Calculated properties

1. reaction Co(CO)3(NO)(g) + 9/4 SiH3Cl(g) → CoSi2(s) + 1/4 SiCl2(g) + 3 CO(g) + 7/4 HCl(g) + NH3(g) + H2O(g): RPBE//rev-vdW-DF2 (remark: this method missed its lab check, putting depositions too far uphill) reaction energy (electronic) -0.31 eV, reaction free energy at 200 °C with each gas at 1 bar -2.40 eV, reaction free energy at 300 °C with each gas at 1 bar -2.87 eV, reaction free energy at 400 °C with each gas at 1 bar -3.33 eV
2. slab model of the orthorhombic Pca21 Hf0.5Zr0.5O2 (100) surface (free-standing, 6 cation layers), polar c axis, alternating Hf and Zr planes, under +1.5% biaxial strain, clean surfaces: one-shot HSE06 on r2SCAN+rVV10 orbitals and geometries (remark: not checked against measurements; it may have no barrier to the lower form; only metastable) surface energy (mean of both faces, relative to the equally strained crystal) 1.44 J/m2, E − E_bulk(monoclinic P21/c, unstrained) 482.3 meV per cation
3. amorphous SiO2 with 4.1 Si-CH3 per nm², surface C atom (bonded to 3 H, and to F of the adsorbate; 2.0 Å below the adsorbate-free surface's top heavy atom) beside reacted ClF3 (split into ClF (with no bond to the surface), CH3F (with CH3 from the slab, with no bond to the surface) and F (on Si)), coverage 0.69 per nm²: PBEsol ΔSCF on r2SCAN+rVV10 geometries (remark: its lab check passed, but had no case like this; one small patch, and a learned potential made the glass; other products may be lower) C 1s core ionization energy (relative to the vacuum level of the surface with no adsorbate, calibrated using one experimental peak) 291.60 eV
4. cyclic CH2CHCHCHCHCH adsorbed on the Si-terminated (10-11) surface of hexagonal MoSi2: rev-vdW-DF2 (remark: this method missed its lab check) E_form using CH4 gas and H2 gas as references 5.77 eV
5. gas-phase reaction SiH(NMe2)3 → Si(NMe2)3 + H: PBE0-D3(BJ) ΔH_diss(298 K) of the bond 374.2 kJ/mol, reaction entropy at a temperature of 298 K and a pressure of 1 bar 132 J/(mol K)
6. AlN (aluminium nitride), Hf on the Al site (HfAl), net charge +1 per defect, number density 1 x 10^20/cm^3, scattering by free charge carriers excluded: PBEsol (partly with r2SCAN force constants) + T-matrix and Boltzmann transport (remark: the same calculation in r2SCAN missed its lab check on dopants that give free carriers; the defect's scattering is probably a little low) 300 K lattice thermal conductivity k⊥c 103 W/m·K, c-axis lattice thermal conductivity κL at 300 K 108 W/m·K
7. Si (elemental silicon), N–vacancy defect pair (NSi–VSi), charge state 0, Cs symmetry: RPBE at r2SCAN's lattice average distance between the defect N and its 3 neighbouring Si atoms in a supercell of 64 lattice sites sampled at a single k-point 1.850 angstrom
8. bare Pt(111), one impact of a neutral 4 eV Xe atom, incident at 45° from the normal, on a line that passes 1.37 Å from Pt at the top and 0.74 Å from Pt at the top, slab at 0 K, depths below the host's highest atom, negative above it: r2SCAN molecular dynamics (remark: one trajectory, not a mean) net potential-energy increase ΔEp after 142.3 fs 1.63 eV, net potential-energy increase ΔEp after 172.3 fs 1.02 eV, net potential-energy increase ΔEp after 244.3 fs 0.86 eV, net potential-energy increase ΔEp after 280.3 fs 0.78 eV, net potential-energy increase ΔEp after 316.3 fs 0.62 eV, net potential-energy increase ΔEp after 388.3 fs 0.60 eV
9. HCHO* on Ir(111): detailed balance with unit sticking on r2SCAN+rVV10//rev-vdW-DF2 (remark: the same calculation in rev-vdW-DF2 missed its lab check on binding energies; some starts fell apart, so it may be short-lived) log10 k_des(200 °C) in s⁻¹ 4.3, log10 k_des(300 °C) in s⁻¹ 6.6, log10 k_des(400 °C) in s⁻¹ 8.1
10. tailed-C7 adsorbed on Rh(111), tailed-C7: a ring of six bare carbon atoms with a seventh on it: rev-vdW-DF2 net charge of the adsorbed species by Bader analysis -1.15 e, work function change upon adsorption at one adsorbate per 1.01 nm² -0.04 eV, highest harmonic vibrational frequency of the adsorbate 1251 1/cm
11. transition state in the aqueous cleavage of the Y-O bond of Y(OH)2(H2O)-OSi(OH)3 (a cluster model of a silicate of Y) by OH⁻, 3 further explicit waters, etchant at 1 mol/L, hydrolysis; at this point: Y-O breaks: ωB97M-V/SMD//B3LYP-D4 Wiberg bond index of the Y–O bond to the leaving group 0.08, IAO-derived charge of the yttrium center 1.47 e, IAO charge q(O) of the leaving atom -1.05 e
12. clean Cu(110), reaction [C4H9S]* + Hf(NMe2)4 → NMe2* + [C4H9S]Hf(NMe2)3 (Hf(NMe2)4 = tetrakis(dimethylamido)hafnium) at a full inhibitor layer of butanethiol (bound by BuSH → C4H9S* + ½ H2; 5.6 per nm²), cell footprint 1.08 nm², gas pressure set to 10 Pa: transition-state theory on rev-vdW-DF2//r2SCAN+rVV10 (remark: not checked against measurements; a structure isn't fully relaxed; a surface atom is drawn up, over an unknown barrier; an inhibitor lifts off the surface, over an unknown barrier; from a constrained structure, not a true saddle; includes a rearrangement of the surface; the final products' energy is unknown; the top may be a constrained point on the way into the layer; with estimated vibrations) log10(net TOF / s⁻¹) at 150 °C, without competing reactions -30.3, log10(net TOF / s⁻¹) at 250 °C, without competing reactions -25.6, log10(net TOF / s⁻¹) at 350 °C, without competing reactions -22.3
13. reaction Ru(EtCp)* + H* → Ru* + EtCpH* on Ru(0001), EtCpH: 1-ethylcyclopentadiene: optB88-vdW//rev-vdW-DF2 (remark: the same calculation in rev-vdW-DF2 missed its lab check; the saddle has no imaginary mode on a rigid slab; the saddle is only one stage's, and another may be higher; DFT didn't follow the whole path) reaction barrier referenced to the separately adsorbed reactants 1.70 eV
14. amorphous InGaZnO4, O atom (bonded to 2 In, 1 Ga and 1 Zn; 3.07 Å from the defect) at interstitial H (charge -1; as a hydroxyl; nearest metals Zn at 2.6 Å, Zn at 2.7 Å, In at 2.7 Å, In at 2.9 Å and Zn at 3.4 Å): r²SCAN (remark: such values missed their lab check; a learned potential made the glass; it may ionize in a larger cell; metals trap two of the electrons, and in HSE06 such forms are almost never as stable as charge +1) nuclear quadrupole coupling constant C_Q of ¹⁷O 2.32 MHz, quadrupolar asymmetry 0.74
15. MoF3(ads) → MoF2(ads) + F(ads) on Si-terminated Mo5Si3(110): harmonic transition-state theory on optB88-vdW//rev-vdW-DF2 (remark: the same calculation in rev-vdW-DF2 missed its lab check on barriers) 200 °C forward rate constant, log10(k/s⁻¹) 11.1, 300 °C forward rate constant, log10(k/s⁻¹) 11.4, 400 °C forward rate constant, log10(k/s⁻¹) 11.7, log₁₀(k_−1/s⁻¹), reverse step, per site with θ = 1 for each reacting adsorbate, T = 300 °C 7.8
16. reaction MoO2Br2(g) + 2 H2(g) + 2/3 NH3(g) → Mo(s) + 1/3 N2(g) + 2 HBr(g) + 2 H2O(g): r2SCAN+rVV10//rev-vdW-DF2 (remark: this method missed its lab check, putting depositions too far uphill) reaction energy (electronic) 1.13 eV, reaction free energy at 200 °C with each gas at 1 bar 0.74 eV, reaction free energy at 300 °C with each gas at 1 bar 0.63 eV, reaction free energy at 400 °C with each gas at 1 bar 0.53 eV
17. solid Ga(C7H11N2)(Me)2 (C7H11N2 has SMILES CN(C)Cc1ccc[n-]1), molecular crystal, space group P21/c, Z = 4 in the primitive cell, hypothetical structure based on the Al analogue: rev-vdW-DF2 (remark: this method missed its lab check on differences between like compounds; this functional's sublimation energies depend on the pseudopotentials) electronic energy change on sublimation (no vibrational terms) 94.9 kJ/mol, ΔH_subl at 298 K (est., static energy less 2RT) 89.9 kJ/mol, rigid-molecule static sublimation energy (in-crystal molecular geometry) 97.5 kJ/mol, molecular relaxation energy (gas-phase minimum minus isolated molecule at its crystal geometry) -2.7 kJ/mol
18. clean Si(001)-2×1 with a single Sb atom immediately beneath the site, reaction SiH3CH3(g) → SiH2CH3* + H* (dissociative adsorption) at the two atoms of one dimer (bare Si and bare Si), surface cell area 2.36 nm²: HSE06-D3(BJ)//r2SCAN+rVV10 (remark: r2SCAN+rVV10 missed its lab check on barriers; its electronic state is in doubt) activation barrier from the adsorbed state 0.38 eV, transition state energy with respect to the isolated reactants -0.36 eV, Ea,rev 1.94 eV
19. gas-phase reaction Hf(CH3O)(MeCp)2(CH3) + Si(NH2)4 → Hf(CH3O)(MeCp)2(NH2) + Si(CH3)(NH2)3, second reactant: a molecular model of an amino group; surface modeled: silicon nitride: transition-state theory with Eckart tunneling on PW6B95-D3(BJ)//ωB97X-D3(BJ) (remark: not checked against measurements; another of the model's groups binds in the highest saddle, which may lie too low; part of the path wasn't followed, so the barrier may be higher) log₁₀[k∞(100 °C)/(cm³ molec⁻¹ s⁻¹)] -28.6, log₁₀[k∞(200 °C)/(cm³ molec⁻¹ s⁻¹)] -26.2, log₁₀[k∞(300 °C)/(cm³ molec⁻¹ s⁻¹)] -24.5, log₁₀[k∞(400 °C)/(cm³ molec⁻¹ s⁻¹)] -23.4
20. unimolecular decomposition PBr3⁻ → Br⁻ + PBr2 in vacuum: ωB97M-V//ωB97X-D3(BJ) (remark: not checked against measurements) dissociation energy at 0 K 0.92 eV
21. amorphous In-Ga oxide (In:Ga = 1:5), Ga atom (bonded to 5 O; to 6 O without the defect; 2.45 Å from the defect) at an O vacancy holding one H (charge -1; as H on metal; the missing O was bonded to 1 In and 2 Ga; nearest metals Ga at 1.9 Å, In at 2.0 Å, Ga at 2.4 Å, Ga at 3.4 Å and Ga at 3.6 Å): r²SCAN (remark: such values missed their lab check; a learned potential made the glass; metals trap two of the electrons, and in HSE06 such forms are almost never as stable as charge +1) NQCC C_Q for Ga-71 24.2 MHz, quadrupolar asymmetry 0.37
22. hydroxylated monoclinic HfO2(-111) with 2.3 terminal and 2.3 bridging OH per nm², after adsorption of 4.6 HF per nm², removal of one surface atom as HfF4(g), surface unit cell of 1.31 nm²: r2SCAN+rVV10 (remark: not checked against measurements; a rebuilt layer, which a real surface needn't reach; an upper bound) ΔE_rem (minimum over sites found, any ligands supplied by the surface) 8.42 eV
23. Al(111) with 0.9 H per nm² on its terrace, etch step *AlH2 + *H → AlH3(g) (the Al is an adatom, and takes H from the terrace), 1.10 nm² cell: RPBE//r2SCAN+rVV10 (remark: not checked against measurements) reaction energy including product desorption 0.39 eV, ΔE_rxn (to adsorbed products) -0.55 eV, E_des(product) 0.93 eV
24. peroxide O-O bond arising from self-trapping of holes (net charge +2) in amorphous In-Ga-Zn-O with [In]:[Ga]:[Zn] = 1:1:2, Fermi level at the conduction band minimum, against the perfect film: DD-PBE0 (remark: a learned potential made the glass; not checked against measurements, and a related check on crystals missed) standard deviation over sites at the top of the valence band of the formation energy (charge +2) 0.21 eV